DFT results

## NbZrBa₂O₆ [P4/mmm]
PBE results
elastic Debye temperature: 508.8 K

## W₄S₇Te [P3m1], -3% uniaxial strain along [11-20]
GFN1-xTB (tight binding) results
energy relative to the unstrained cell: 11.44 meV/atom
uniaxial stress, positive in tension: -7.376 GPa

## Ge₂ZrSnO₆ [P4/mmm]
AM05 results
energy of formation: -1.5 eV per atom

## Rh₄NiCoS₈ [F4̄3m]
MACE-MPA-0 (machine-learned potential) results
volume: 16 Å³ per atom

## lithium indium oxide [P4/nmm]
HSE06@PBE results
theoretical smallest direct gap: 2.666 eV

## Pt₄Ru [I4/mmm]
PBE results
density of states within about 0.2 eV of the Fermi level: 1.256 states/eV per atom

## FeSi-type cobalt monosilicide, -3% biaxial strain in the (001) plane
PBEsol results
volume: 10 Å³ per atom

## MoWS₂Se₂ [P6̄m2], at 4 GPa
GFN1-xTB (tight binding) results
lowest optical phonon at the zone centre (negative if imaginary): 37.20 cm⁻¹

## CaSrPb2O6 [P4/mmm]
PBEsol results
density: 7.077 g/cm³
mean distance to the nearest neighbour: 2.280 Å
lattice constant a: 5.960 Å
lattice constant c: 4.215 Å
mean distance from the Pb site to its 6 nearest neighbours: 2.107 Å

## MgY2Te4 [P-6m2]
PBE results
hole mass (harmonic mean over directions): 0.722 m_e
shear modulus (Hill average): 4.73 GPa
Young's modulus (Hill average): 13.55 GPa
elastic constant C11: 36.35 GPa
elastic constant C12: 34.35 GPa

## TaZrHfS₆, nanosheet
PBEsol results
density of states within about 0.2 eV of the Fermi level: 0.330 states/eV per atom

## In4AsP3 [Cm], Cm order with 46% unlike pairs
PET-OMAD-S (machine-learned potential) results
volume: 26 Å³ per atom

## AlGa₂NAs₂ [I4̄m2]
PET-MAD-S 1.6 (machine-learned potential) results
energy of formation: -0.3 eV per atom

## strontium nitride chloride [R3̄m], -3% biaxial strain in the (0001) plane
PBE results
lowest optical phonon at the zone centre (negative if imaginary): 105.5 cm⁻¹

## WTaN₂ [P6̄m2], -1.5% biaxial strain in the (10-10) plane
PET-MAD-S 1.6 (machine-learned potential) results
energy relative to the unstrained cell: 8.888 meV/atom
mean in-plane stress, positive in tension: -9.222 GPa

## silicon carbide [P3m1], +1.5% biaxial strain in the (0001) plane, other dimensions held
GFN1-xTB (tight binding) results
energy relative to the unstrained cell: 8.033 meV/atom
mean in-plane stress, positive in tension: 7.355 GPa